DFT results

1. RbKCl2F2 (space group Cmcm): r2SCAN meta-GGA static dielectric constant 7.7
2. GaRb2F5 (space group P4/mmm): r2SCAN meta-GGA static dielectric constant 5.4